Crystal & System & Theory & Remark & Result \\
\hline
free-standing ZrO$_{2}$ slab (parent phase: tetragonal P42/nmc, orientation: (112), cation layers: 8) & O exchanged for NH on both surfaces at 3 per 37 Å² each, indexed to lattice parameters 3.6, 3.6 and 5.2 Å & r2SCAN+rVV10 & not checked against measurements; sensitive to the arrangement of H; the k-mesh can miss a band edge & VBM depth below the mean vacuum level of the two faces 4.69 eV; depth of the conduction band minimum below the vacuum level, averaged over both faces 1.05 eV; calculated energy gap (counting any surface states) 3.65 eV \\
slab model of the orthorhombic Pca21 HfO$_{2}$ (110) surface (free-standing, 7 cation layers) & bulk polarization along c, pristine surfaces & HSE06 on r2SCAN+rVV10 geometries & not checked against measurements; the k-mesh can miss a band edge & ionisation energy on the higher-vacuum-level side 6.20 eV; ionization energy of the surface with the lower vacuum level 6.08 eV; EA (higher-vacuum-level surface) 1.59 eV; EA (lower-vacuum-level face) 1.46 eV; calculated energy gap (counting any surface states) 4.62 eV \\
slab model of the orthorhombic Pca21 Hf$_{0.5}$Zr$_{0.5}$O$_{2}$ (101) surface (free-standing, 8 cation layers) & both faces modified, each with 1 × (2 F replacing one O) per 37 Å² cell, Hf and Zr occupying alternate planes, polar along c & one-shot HSE06 on r2SCAN+rVV10 orbitals and geometries & this method missed its lab check; it may have no barrier to the lower form; only metastable; the k-mesh can miss a band edge & depth of the bulk valence band maximum below the vacuum level of the positive polar face 8.25 eV; IP (bulk VBM, P⁻ surface) 10.11 eV \\